crystal & case & theory & remark & gallium-71 quadrupolar coupling C_Q [MHz] \\
\hline
InGaZnO4 in the amorphous state & Ga atom (bonded to 4 O; 2.11 Å from the defect) at an O vacancy holding one H (charge -1; as H on metal; the missing O was bonded to 1 In, 2 Ga and 1 Zn; nearest metals Ga at 1.8 Å, Ga at 2.1 Å, In at 2.3 Å, Zn at 2.4 Å and In at 3.7 Å) & HSE06 on r2SCAN geometries & such values missed their lab check; a learned potential made the glass; metals trap two of the electrons, and in HSE06 such forms are almost never as stable as charge +1 & 37.2 \\